DFT results

BLYP run on tetragonal LaOCl (P4/nmm), (100) facet, 12.4 Å film (remark: doubtful: it includes the strain energy of another functional's geometry) finished: specific surface energy = 0.57 J m⁻²